Formula  Space group  System  Theory  Remark  Result
gallium arsenide (GaAs)  F-43m  Ga on As's site at the As core of the 90° Shockley partial, Burgers vector 1/6⟨112⟩, line along ⟨110⟩, glide plane (111), core structure: glide set, with the double-period reconstruction, one defect per 16.0 Å of line  r²SCAN  -  shortest interatomic distance to Ga at the core in charge state -2 2.36 angstrom; Löwdin atomic charge of Ga at the dislocation core (defect charge state -2) -0.16 e; lowest-energy site to core center distance (q = -2) 0.7 angstrom; percentage excess in Voronoi volume, in the pristine core, at its preferred site in charge state -2 2.9 %
Co  P63/mmc  Ga on Co's site at the basal ⟨a⟩ edge dislocation, Burgers vector 1/3⟨11-20⟩, line along ⟨1-100⟩, glide plane (0001), one defect per 8.7 Å of line  RPBE  -  bulk value of the shortest Ga bond length 2.55 angstrom; Löwdin partial charge of Ga in bulk material -1.16 e; Hirshfeld moment on the Ga atom in the bulk crystal 0.11 μ_B
extra Ga atom in amorphous hydrogenated SiC (SiC:H) containing 42% H  -  charge +1, mean over cells' lowest sites  r²SCAN  this method missed its lab check; the glass is a bond-switching model  nearest-neighbor distance of Ga 2.00 angstrom
interstitial Ga solute atom in hydrogenated amorphous silicon carbonitride SiCN:H (39% H)  -  charge +2, mean over cells' lowest sites  r²SCAN  this method missed its lab check; the glass is a bond-switching model; charge or spin leaves the guest in some cells  nearest-neighbor distance of Ga 2.04 angstrom
Ge  Fd-3m  Ga on Ge's site at the Lomer edge dislocation, Burgers vector 1/2⟨110⟩, line along ⟨110⟩, glide plane (001), core structure: 5/7 ring, one defect per 16.1 Å of line  r²SCAN  the crystal between the cell's cores is strongly sheared  shortest interatomic distance to Ga at the core in charge state -1 2.51 angstrom; Löwdin atomic charge of Ga at the dislocation core (defect charge state -1) -0.07 e; lowest-energy site to core center distance (q = -1) 2.9 angstrom; percentage excess in Voronoi volume, in the pristine core, at its preferred site in charge state -1 22.3 %
silicon carbide (SiC)  P63mc  Ga on Si's site at the Si core of the basal 30° Shockley partial, 4H polytype, Burgers vector 1/3⟨1-100⟩, line along ⟨11-20⟩, glide plane (0001), core structure: glide set, with its core atoms paired along the line, one defect per 12.3 Å of line  r²SCAN  -  d_NN(Ga), bulk, q = -1 2 angstrom; Löwdin atomic charge on Ga in the bulk (q = -1) 0.53 e
excess Ga atom in non-crystalline Si4O5N2  -  charge +3, mean over cells' lowest sites  r²SCAN  this method missed its lab check; a learned potential made the glass  nearest-neighbor distance of Ga 1.81 angstrom
Cu  Fm-3m  Ga on Cu's site at the 1/2⟨110⟩ 60° dislocation, Burgers vector 1/2⟨110⟩, line along ⟨110⟩, glide plane (111), one defect per 7.6 Å of line  GGA-PBEsol  -  nearest-neighbor distance of Ga at the dislocation core 2.46 angstrom; net charge of Ga at the dislocation core from Löwdin population analysis -1.46 e; distance of the lowest-energy site from the dislocation core centre 3.5 angstrom; excess Voronoi volume of its most stable site in the clean dislocation core 5.9 %